sublimation 2 Zn(C4H7O2)2(s) → Zn2C16H28O8(g) (C4H7O2 has SMILES CC(C)C(=O)[O-]), chain structure, space group P21, 4 formula units per primitive cell by rev-vdW-DF2 (remark: this method missed its lab check on differences between like compounds; the volume may be wrong, to judge by measurements; this functional's sublimation energies depend on the pseudopotentials) => static sublimation energy (no vibrations) 240.6 kJ/mol, sublimation enthalpy at 298 K (estimated as the static energy minus 2RT) 235.6 kJ/mol
gaseous Rh(thd)(CO)⁻, doublet, anion of: carbonyl(2,2,6,6-tetramethyl-3,5-heptanedionato)rhodium by ωB97X-D3(BJ) => shortest Rh-O distance (center to ligand) 2.155 Å, longest Rh-O distance (center to ligand) 2.315 Å, Rh-C distance (center to ligand) 1.792 Å, smallest C-Rh-O angle 107 degrees, largest C-Rh-O angle 171 degrees, O-Rh-O angle 82 degrees
surface step MoHOCl3* + H* → MoOCl3* + H2* on the (110) face of molybdenum by harmonic transition-state theory on optB88-vdW//rev-vdW-DF2 (remark: the same calculation in rev-vdW-DF2 missed its lab check on barriers; only an estimate, as no saddle converged) => log10 of the forward rate constant in s⁻¹ (200 °C, per site at unit coverages) 4.8, log10 of the forward rate constant in s⁻¹ (300 °C, per site at unit coverages) 6.5, log10 of the forward rate constant in s⁻¹ (400 °C, per site at unit coverages) 7.8, log10 of the backward rate constant in s⁻¹ (300 °C, per site at unit coverages) 10.1
In-Ga-Zn oxide (amorphous, 3:1:1 metal atomic ratio), In atom (neighbours O at 2.04, 2.07, 2.12 and 2.14 Å; nearest metal In at 3.26 Å; 2.08 Å from the defect) with the most spin in its sphere at an O vacancy (charge +1; the missing O was bonded to 3 In; nearest metals In at 2.1 Å, In at 2.1 Å, In at 2.1 Å, Ga at 3.5 Å and In at 3.8 Å) by LAK on r2SCAN geometries (remark: not checked against measurements; a learned potential made the glass; the isotropic part lacks core polarization; this form is never the stable one in HSE06) => isotropic ¹¹⁵In hyperfine coupling 1148 MHz, principal ¹¹⁵In hyperfine value (smallest in size) 1098 MHz, principal ¹¹⁵In hyperfine value (middle in size) 1105 MHz, principal ¹¹⁵In hyperfine value (largest in size) 1241 MHz
bare Cu(100) surface, ordered monolayer of the thiol C10H5F17S (R-SH → RS* + ½ H2, R = 1H,1H,2H,2H-perfluorodecyl), 1-molecule cell, 2.25 molecules/nm² by BEEF-vdW on rev-vdW-DF2 geometries (remark: not checked against measurements; without the metal adatoms that real thiolates bind) => reaction energy per molecule (from the uncoated surface and the gas, negative if favourable) -1.82 eV
amorphous InGaZnO4, Zn atom (bonded to 4 O; 3.25 Å from the defect) at an O vacancy holding one H (charge +1; as H on metal; the missing O was bonded to 1 Ga and 2 Zn; nearest metals Ga at 1.7 Å, Zn at 2.2 Å, Zn at 2.3 Å, Ga at 3.2 Å and Ga at 3.4 Å) by HSE06 on r2SCAN geometries (remark: such values missed their lab check; a learned potential made the glass) => quadrupole coupling C_Q of ⁶⁷Zn 17.7 MHz
non-crystalline HfO2 with 6.7 surface OH groups per square nanometer, reaction O-H* + Hf(MeCp)2Me2 → O-Hf(MeCp)Me2* + MeCpH (Hf(MeCp)2Me2 = dimethylbis(methylcyclopentadienyl)hafnium) at a full inhibitor layer of bis(dimethylamino)dimethylsilane (bound by SiMe2(NMe2)2 + H* → SiC4H12N* + C2H7N; 1.7 per nm²), cell footprint 1.19 nm² by HSE06-D3(BJ)//r2SCAN+rVV10 (remark: not checked against measurements; a higher saddle may lie on the way; a surface atom is drawn up, over an unknown barrier; an unconfirmed saddle; crowded by its periodic images; one patch of a glass that a learned potential made) => activation barrier (from the adsorbed state) 3.40 eV
HF-induced splitting of SiH2(OH)-Ge(SiH3)3 (SiGe model cluster) at its Si–Ge bond under aqueous conditions, microsolvated by 3 extra waters, 1 mol/L etchant, associative route by r2SCAN-D4/SMD//B3LYP-D4 (remark: this method missed its lab check; ωB97M-V's barriers for Ge and SiGe are far above those from measured etch rates) => Gibbs energy barrier at 25 °C (largest rise from the reactants or any minimum reached first) 48.0 kJ/mol, log10 of the Eyring rate per bond in s⁻¹ (25 °C, 1 mol/L of etchant) 4.4
Mg-doped wurtzite ZnO with Mg on 16.7% of cation sites, (0001) film under -1% biaxial strain, one quasirandom Zn40Mg8O48 supercell, lowest of the unconstrained polarization-reversal paths found, 48 f.u. reversed by HSE06 on r2SCAN+rVV10 geometries => theoretical band gap (at the transition state) 2.9 eV
bond scission in Mo(NH)(CO)* to give Mo(CO)* and NH* on a β-Mo2N(001) slab terminated by Mo and N atoms by rev-vdW-DF2 => Mo-N distance in the transition state (breaking bond) 3.12 Å, magnitude of the transition state's imaginary frequency (rigid slab) 261 cm-1, net Bader charge on the adsorbate in the transition state -1.17 e, zero-point correction to the forward barrier -0.06 eV
cubic ordered InAs0.25P0.75 (space group P-43m, #215), Zn interstitial defect (Zn_i), atomically ordered alloy by DD-RSH-CAM => distance from the Zn atom to its nearest neighbour, P (charge +2) 2.50 Å
NiCp2 adsorbed on Si(100)-(2×1), with one OH and one H on each dimer, and every OH on the same side of the row, coverage 0.85 per nm², reacted: 2 of its C on 1 Si, inserted into a surface bond, and in the adsorbate 2 Ni-C bonds opened, and in the surface 1 Si-Si bond opened by ωB97M-V//r2SCAN+rVV10 (remark: not checked against measurements; other products may be lower) => reactive adsorption energy from the gas (negative if exothermic) -0.57 eV
aqueous half-reaction [Fe(NO3)(H2O)5]²⁺ + e⁻ ⇌ [Fe(NO3)(H2O)5]⁺, ligand, in any protonation state: nitrate by ωB97M-V/SMD//B3LYP-D4 with no outer waters and a literature proton hydration energy (remark: this method missed its lab check; the method's mean absolute error on like measurements is 0.49 V) => standard reduction potential vs SHE 1.79 V
bare Cu(111) versus methylated amorphous SiO2 (a model of SiOCH), with 2.8 Si-CH3 and 1.4 OH per nm², initial uptake of tricarbonyl(1,3-cyclohexadiene)ruthenium after the inhibitor (dimethylamino)trimethylsilane (100 Pa; a layer with a one-molecule gap in each cell wherever it stays, which leaves SiOCH with none), precursor at 10 Pa by transition-state theory on optB88-vdW//r2SCAN+rVV10 (no better than guessing on published processes) (remark: r2SCAN+rVV10 missed its lab check on sticking probabilities; first steps on ideal surfaces, not a film's selectivity; one patch of a glass that a learned potential made; the limits are for a further step that takes 1 s or no time; the slab may have a lower form; this approach missed its lab check on selectivity) => lower limit of log10 of the uptake rate on Cu(111) over that on SiOCH (150 °C) 9.5, lower limit of log10 of the uptake rate on Cu(111) over that on SiOCH (250 °C) 5.8, lower limit of log10 of the uptake rate on Cu(111) over that on SiOCH (350 °C) 3.2, upper limit of log10 of the uptake rate on Cu(111) over that on SiOCH (150 °C) 13.3, upper limit of log10 of the uptake rate on Cu(111) over that on SiOCH (250 °C) 12.6, upper limit of log10 of the uptake rate on Cu(111) over that on SiOCH (350 °C) 11.4
wurtzite GaN (space group P63mc), interstitial Ti, charge +1, spin 3/2, about C3v symmetry, nucleus: Ga with 4 N at 1.92 to 1.95 Å, 4.08 Å from the atom with the most spin, mean of 3 alike by PBEsol on HSE06 geometries (remark: the ground state is unsure; the isotropic part lacks core polarization) => isotropic ⁶⁹Ga hyperfine coupling a -0.45 MHz, axial ⁶⁹Ga hyperfine coupling b (A∥ = a + 2b) -0.53 MHz
α-cristobalite SiO2(101) with 4.9 single silanols per nm², C atom (in C9H17N2O3Zr; bonded to H, 2 C and Zr; one of 5 alike) of the adsorbed product of the step O-Zr(C5H5)(NMe2)2* + O3 → O-Zr(C5H5)(NMe2)(NMeCH2-OOOH)* (earlier: ZrCp(NMe2)3 binds at O-H and loses NMe2 as HNMe2), coverage 0.61 per nm² by r2SCAN on r2SCAN+rVV10 geometries (remark: the product may have lower forms) => Bader charge of C (ground state) -0.24 e, Bader charge of C (with the core hole, counting its charge) -1.28 e, adsorbate's gain of Bader electrons with the core hole (which overstates the charge transfer) 0.11, range of the initial-state C 1s shifts over the like atoms (highest less lowest) 0.09 eV
the gas-phase dissociative electron attachment e⁻ + Ga(NEtMe)2 → Ga(NEtMe) + NEtMe⁻ by B2GP-PLYP-D3(BJ)//ωB97X-D3(BJ) (remark: not checked against measurements) => thermochemical threshold energy at 0 K 0.49 eV
non-crystalline Ga-Zn oxide of metal composition Ga:Zn = 2:1, Ga atom (neighbours O at 1.82, 1.87, 1.92 and 1.96 Å; nearest metal Ga at 3.03 Å; 2.44 Å from the defect) at an O vacancy (charge +2; the missing O was bonded to 3 Ga; nearest metals Ga at 2.0 Å, Ga at 2.2 Å, Ga at 2.4 Å, Zn at 3.1 Å and Ga at 3.1 Å) by LAK on r2SCAN geometries (remark: such values missed their lab check; a learned potential made the glass) => quadrupole coupling C_Q of ⁷¹Ga 43.7 MHz, field-gradient asymmetry η 0.22
bare TiN(100) vs. amorphous SiO2 (4.1 OH nm⁻²), initial uptake of tricarbonyl(1,3-cyclohexadiene)ruthenium after the inhibitor acetic acid (100 Pa; a full layer wherever it stays), precursor supplied at 10 Pa by transition-state theory on rev-vdW-DF2//r2SCAN+rVV10 (no better than guessing on published processes) (remark: this method missed its lab check on sticking probabilities; first steps on ideal surfaces, not a film's selectivity; one patch of a glass that a learned potential made; the slab has a lower form; this approach missed its lab check on selectivity; uptake on TiN(100) may be too low) => log10 of the uptake rate on TiN(100) over that on SiO2 (150 °C) -31.2
freestanding (100)-oriented nonpolar Pbcn ZrO2 thin film with a thickness of 2 cation layers, pristine surface, indexed using lattice parameters 5.0, 5.6 and 5.2 Å by PBEsol on r2SCAN+rVV10 geometries (remark: not checked against measurements; the Pbcn crystal isn't quite a minimum; the film left that phase as it relaxed, and what it became depends on the search) => excess energy per surface area (mean of both faces, relative to the crystal) 1.144 J/m², energy relative to the bulk monoclinic (P21/c) phase 1198.9 meV per cation, magnitude of the difference between its faces' vacuum levels 0.00 eV
gas-phase dissociative electron attachment e⁻ + AlMeCl2 → AlMeCl⁻ + Cl by CCSD(T)//ωB97X-D3(BJ) (remark: not checked against measurements) => thermochemical threshold energy at 0 K 3.53 eV
ClF3 adsorbed on bare α-Al2O3(0001), coverage 0.73 per nm², intact by RPBE-D3//r2SCAN+rVV10 (remark: not checked against measurements; at best metastable, as a reacted form is lower in r2SCAN+rVV10) => adsorption energy (negative if bound) -0.94 eV
β-Si3N4 (space group P63/m), Ge on Si's site next to a vacancy of N, charge -1, on the N site with 3 Si at 1.73 to 1.74 Å, atom: N with 2 Si at 1.69 to 1.70 Å and 1 Ge at 1.89 Å, 1.9 Å from the defect by r²SCAN (remark: the vacancy's electrons may be shared out unevenly) => Bader charge of N (ground state) -2.13 e, change in the Bader charge of N (from the perfect crystal) 0.20 e
fifth transition state in the aqueous oxidation of the Si-H bond of Si(NH2)3-H (a cluster model of hydrogen-rich nitride or polysilazane) by H2O2, 3 further explicit waters, etchant at 1 mol/L, multistep oxidation; at this point: H-O forms, Si-H breaks, O-O breaks and H transfer by B3LYP-D4/C-PCM => Si-H distance (bond to the leaving group) 1.604 Å, magnitude of the imaginary frequency 676 cm-1